First-principles data

h-BN (space group P6$_3$/mmc), C–C defect pair (CB–CB), at the measured lattice, charge +1, spin 1/2, about C2v symmetry, nucleus: B with 3 N at 1.43 to 1.46 Å, 2.46 Å from the atom with the most spin; HSE06 (remark: in a test radical the isotropic part was over 25% off the all-electron value); smallest-magnitude principal value of the ¹¹B hyperfine tensor -2.65 MHz; ¹¹B principal hyperfine component A$_2$ (intermediate in magnitude) -2.91 MHz; ¹¹B hyperfine tensor eigenvalue of largest magnitude -4.91 MHz; core-polarization correction to the ¹¹B Fermi-contact hyperfine coupling 0.52 MHz
N on O's site in amorphous Ga-Zn oxide (Ga:Zn = 1:1), mean over sites, Fermi level at the conduction band minimum, against ½N2 and ½O2; r2SCAN (remark: a learned potential made the glass; not checked against measurements, and a related check on crystals missed; a single hole may be bound too weakly); charged-state formation energy (q = 0) 4.48 eV
amorphous ZrSiO4, reaction Si-O + H2 → Si-H + H-O of one molecule with one Si-O bond, at one 1.67 Å bond picked as typical, with the attacked Si bonded to 4 O, and the leaving O to 1 Si and 2 Zr at angles of 126° and 129° to the bond; transition-state theory on r²SCAN+rVV10 (remark: not checked against measurements; a learned potential made the glass; may be several orders of magnitude too high; the search is unsure in glasses with a metal; no tunnelling or back reaction); lg r at 25 °C (reaction frequency r per bond in s⁻¹, gas uptake equilibrated at 1 bar) -36.3
CH$_3$_ad → CH$_2$_ad + H_ad on Ru(10$\bar{1}$5) with a pre-existing CH$_3$ adlayer of density 7.4 nm⁻², simulation cell of 1.35 nm² in the surface plane; harmonic transition-state theory on rev-vdW-DF2 (remark: this method missed its lab check on clean surfaces' barriers); log10 of the rate constant of the forward reaction in s⁻¹ at 200 °C 9.9; log10 of the rate constant of the forward reaction in s⁻¹ at 300 °C 10.4; log10 of the rate constant of the forward reaction in s⁻¹ at 400 °C 10.8; log10 of the reverse rate constant in s⁻¹ at 300 °C, per site at unit coverages 7.4
Mo (space group Im$\bar{3}$m), periodically ordered alloy containing 1 Sn_Mo per 16 Mo lattice sites, neutral Mo$_{15}$Sn supercell, space group Pm-3m, uniaxial tension along [100], transverse stresses relaxed; r2SCAN; true stress in tension at 1% strain 3.24 GPa; true stress in tension at 2.5% strain 7.74 GPa; true stress in tension at 5% strain 14.3 GPa; true stress in tension at 7.5% strain 19.4 GPa; true stress in tension at 10% strain 22.8 GPa; true stress in tension at 12.5% strain 24.1 GPa
amorphous multicomponent oxide with In, Ga and Zn cations in a mole ratio of 1:2:1, O atom (neighbours Ga at 1.88 Å (which has 4 O), In at 2.07 Å (4 O), Zn at 2.09 Å (4 O), Ga at 2.11 Å (5 O); 2.47 Å from the defect) at an O vacancy (charge +2; the missing O was bonded to 2 In, 1 Ga and 1 Zn; nearest metals Ga at 2.1 Å, In at 2.3 Å, Zn at 2.6 Å, In at 3.1 Å and Zn at 3.3 Å), convolved with a 1 eV broadening function, energies calibrated on the observed peak of ZnO; LAK with a full core hole on r²SCAN geometries (remark: not checked against measurements; a learned potential made the glass); O K-edge XAS peak cross-section (1st of 3 peaks) 1.19 Mb; X-ray absorption cross-section σ at the 2nd of 3 O K-edge peaks 0.52 Mb; O K-edge absorption cross section at the 3rd of 3 peaks 0.36 Mb
Ti5Si3 (space group P63/mcm), Ar trapped at a vacancy of Si, Ar next to 8 Ti, including the vacancy's formation, Ar taken from Ar gas, removed Si referred to the pure element; r2SCAN (remark: not checked against measurements); solution energy without ZPE correction 8.15 eV; dissolution energy including zero-point vibrational energy 8.18 eV
bare Ir(111), band of the symmetric Ir-C stretch of CH bonded to two C and Ir (one mode per cell) at the reacting site before the step C5H5* + H* → CpH (earlier: CpH dissociates at a bond to H), 1.0 nm² cell; r²SCAN+rVV10 (remark: such values missed their lab check in r2SCAN+rVV10); ν̃_harm 372 cm-1; harmonic wavenumber after deuteration (H → D) 368 cm-1